Computed values

Q: What does r2SCAN+rVV10//rev-vdW-DF2 give for CH3CH(CH3)OH* → CH3CH(CH2)OH* + H* on acac-precovered Rh(111) (1.9 acac/nm²) (1.57 nm² cell, acac: acetylacetonate) (remark: the same calculation in rev-vdW-DF2 missed its lab check on clean surfaces' barriers; the slab's lower magnetic state isn't used)?
A: The ETS − EIS, with the adsorbed reactant as initial state is 0.78 eV.

Task: estimate the optB88-vdW//rev-vdW-DF2 result for the reaction Ni(Me-amd)2* → Ni(CH3NC(CH3)NCH2)(Me-amd)* + H* on Ni/Si-terminated NiSi(111) precovered with 3.9 CH3 per nm² (1.54 nm² cell, Me-amd: N,N'-dimethylacetamidinate) (remark: the same calculation in rev-vdW-DF2 missed its lab check on clean surfaces' barriers; the layer rearranges into a higher form than its reference, and a lower one may exist).
Answer: ETS − EIS, with the adsorbed reactant as initial state 1.09 eV, saddle-point energy with respect to the gaseous reactant -2.30 eV and ETS(covered) − ETS(clean), both relative to the gas phase 1.24 eV

Q: What does rev-vdW-DF2 give for the reaction Co(acac)2* → Co(CH3C(O)CHC(CH2)O)(acac)* + H* on Si-terminated CoSi2(111) precovered with 4.0 CH3 per nm² (1.49 nm² cell, acac: acetylacetonate) (remark: this method missed its lab check on clean surfaces' barriers; the surface itself rearranges)?
A: The ETS − EIS, with the adsorbed reactant as initial state is 0.52 eV and the saddle-point energy with respect to the gaseous reactant is -1.07 eV.

Q: What does rev-vdW-DF2 give for the reaction MoH2(EtCp)2* → MoH(EtCp)2* + H* on Mo(110) precovered with 1.7 (EtCp) per nm² (in-plane cell area 1.75 nm²) (remark: this method missed its lab check on clean surfaces' barriers; an adsorbate's ring lies on the surface, and has nearly left its metal)?
A: The ETS − EIS, with the adsorbed reactant as initial state is 0.18 eV.

Q: What does RPBE//rev-vdW-DF2 give for *CH2N → *CH2 + *N on the Al/Ru-terminated RuAl(110) facet?
A: The ETS − EIS, with the adsorbed reactant as initial state is 1.69 eV.

Q: What does r2SCAN+rVV10//rev-vdW-DF2 give for the reaction Ir(CH2CHCH2)2* → Ir(CH2CHCH2)(CH2CHCH)* + H* on Ir(100) (remark: the same calculation in rev-vdW-DF2 missed its lab check)?
A: The ETS − EIS, with the adsorbed reactant as initial state is 0.31 eV.

Task: estimate the RPBE//rev-vdW-DF2 result for the surface reaction CH3C(O)CHC(CH2)O* → CH3CCHC(CH2)O* + O* over θ-CuAl2(101) (Al/Cu termination).
Answer: ETS − EIS, with the adsorbed reactant as initial state 1.00 eV

Q: What does RPBE//rev-vdW-DF2 give for the reaction Ru(CH2CHCHCH2)(PhEt)* → Ru(cyclo[C(CHCH3)CHCHCHCHCH])(CH2CHCHCH2)* + H* on Ru(0001) precovered with 5.0 O per nm² (1.59 nm² cell, PhEt: ethylbenzene) (remark: a pose with a barely broken bond is lower; an adsorbed state may be short-lived; the reactant is unbound in this method, so this means little)?
A: The ETS − EIS, with the adsorbed reactant as initial state is 0.37 eV.